[GGA-PBE] PdNi [R-3m]: net magnetization = 0.50 μB/atom
[AM05] cubic zirconium nitride fluoride (ZrNF) [F-43m]: formation energy from the elements = -2.48 eV per atom
[GGA-PBEsol] Sc3InAlN5 [I4mm], (110) surface, 6.7 Å film: ionization potential = 3.91 eV
[PET-OMat-S (machine-learned potential)] rhombohedral ordered Ga0.5Al0.5Sb(11-20) slab [R3m], slab thickness = 8.7 Å: surface energy = 0.50 J m-2
[r²SCAN] monoclinic NbO5Ta [C2/m]: V/N = 13.8 Å^3/atom
[SevenNet-l3i5 (machine-learned potential)] rhombohedral ordered LiTa0.5Nb0.5O3 [R3]: V/N = 11.0 Å^3/atom
[GGA-PBEsol] ScAlN2 [Cm], Cd substituting for Al, under +1.5% of biaxial strain in the (10-10) plane ({211} on the underlying cubic axes), 1 in 9: length of lattice vector a = 5.642 Å, lattice constant b = 3.298 Å, c = 5.776 Å, average distance from the impurity site to the 4 nearest atoms = 2.262 Å, relative change in mean atomic volume = 1.398 %
[LDA] orthorhombic ordered Hf0.5Zr0.25Ti0.25NBr [Fmm2], sheet, 2-layer stack (remark: doubtful): ionization potential = 6.59 eV
[r2SCAN+D3(BJ)] monoclinic HfPtS4 [P2/m], sheet, 1 layer thick (remark: doubtful: the cell's symmetry or starting geometry may have kept it from a lower structure): hole conductivity effective mass (directional harmonic mean) = 0.714 m_0
[r²SCAN] trigonal cobalt ditelluride (CoTe2) [P-3m1]: electronic DOS in a window of about ±0.2 eV centered on the Fermi energy = 0.454 states/eV per atom, mean carrier speed at the Fermi energy = 6.167 10⁵ m/s
[GGA-PBE] monoclinic CNNb2(100) slab [C2/m], slab thickness = 20.0 Å: electronic DOS in a window of about ±0.2 eV centered on the Fermi energy = 0.382 states/eV per atom
[SevenNet-l3i5 (machine-learned potential)] Zr2N2S [P63/mmc], neutral Zr vacancy, 40-atom cell, from the pure elements: E_f = 9.99 eV